r²SCAN molecular dynamics run on initially bare Mo(110), then modified (added Br: 4.8 per nm²), recoil ejection of MoBr from the surface, kick along the outward normal to the group MoBr as a whole with ligands that it shared with its neighbours, which has 10 Mo-Mo and 2 Br-Mo bonds to the surface and whose Mo lies 2.13 Å below the highest atom, 0.84 nm² cell at 0 K, one trajectory after a recoil of 9.63 eV finished: rise of the MoBr (at 16.52 fs) = 0.520 Å, rise of the MoBr (at 34.82 fs) = 1.05 Å, rise of the MoBr (at 55.21 fs) = 1.57 Å, rise of the MoBr (at 74.14 fs) = 2.00 Å, rise of the MoBr (at 103.08 fs) = 2.56 Å, rise of the MoBr (at 132.84 fs) = 3.04 Å